Calculations on a neutral S-site vacancy (V_{S}) (site 8 of 8) in ordered Hf0.5Zr0.25Ti0.25S2 [P3m1] (36-atom cell, from the pure elements) with DFT (LDA) (remark: doubtful: it includes the strain energy of another functional's geometry) yield a ΔE_f of 4.01 eV. Calculations on ordered AlAs0.25Sb0.75 [I-42m] with DFT (PBEsol) yield a K_0 of 58 GPa. Calculations on Mg2Zn2Al intermetallic [P4/mbm] with hybrid DFT (HSE06) yield a DOS near E_F (about ±0.2 eV) of 0.324 states/eV per atom. With DFT (r2SCAN), we obtain for a neutral Ru-on-La antisite defect (Ru_{La}) in La2Ru3Ni intermetallic [R-3m] (24-atom cell) an average outward movement of the atoms coordinating the defect site of -0.070 Å and a largest host-atom relaxation distance of 0.344 Å.